DFT results

formula; space group; theory; remark; result
CsTa₉Te₁₆; P-3m1, #164; r2SCAN+rVV10; -; magnetic moment per atom 0.0 Bohr magnetons per atom
ordered Ga₁.₅Al₀.₅O₃; Pna2₁, #33; r2SCAN+rVV10; -; E_f -2.4 eV/atom
CsNaAgSb; P-3m1, #164; r2SCAN+rVV10; -; E_f -0.4 eV/atom
BaCa2Os4Si4; I4mm; r2SCAN meta-GGA; -; magnetic moment per atom 0.0 Bohr magnetons per atom
half-Heusler TaPtGa; -; r2SCAN meta-GGA; -; computed minimum direct band gap 1.27 eV
(320)-oriented Y₅Pt₂In₄ surface; Pbam, #55; r2SCAN meta-GGA; -; surface energy γ 1.3 J m-2
ThZr2O6; C2/m; r2SCAN meta-GGA; -; "volumetric mass density 6.40 g/cc; signed distance to the hull of all other phases (positive above) 72 meV per atom; crystal binding energy relative to isolated atoms 7.64 eV/atom"
(11-20)-oriented Cs₂NaYBr₆ surface; R-3m, #166; r2SCAN meta-GGA; -; surface energy γ 0.1 J m-2
Ag₃SF; P1, #1; r2SCAN+rVV10; -; "volumetric mass density 7.62 g/cc; signed distance to the hull of all other phases (positive above) -17 meV per atom; crystal binding energy relative to isolated atoms 3.27 eV/atom"
La₁₇GdCu₆O₃₆; C2/m, #12; r2SCAN+U; the magnetic order is undecided; "maximum on-site magnetic moment 6.88 Bohr magnetons; μ_0M_s 0.09 T; E(lowest non-FM order) − E(FM) 0.0 meV per magnetic atom"
Mg2RhAgSb2; P-4m2; r2SCAN+rVV10; -; magnetic moment per atom 0.0 Bohr magnetons per atom
indium phosphate (InPO₄); Pnma, #62; HSE06 hybrid DFT; -; computed minimum direct band gap 5.05 eV
NaBiSe₂; I4₁/amd, #141; r2SCAN+rVV10; -; magnetic moment per atom 0.0 Bohr magnetons per atom
Nb2Sb3S4; P-1; r2SCAN+D4; -; atomic volume 24 A^3/atom
ZrRu₂B₂; Fddd, #70; r2SCAN meta-GGA; -; magnetic moment per atom 0.0 Bohr magnetons per atom
Li₂MgGeSe₄; P2₁, #4; derived from HSE06, and from the study of doping limits (r2SCAN+rVV10, against HSE06's band edges); -; energy span from the hole-doping limit to the electron-doping limit 0.59 eV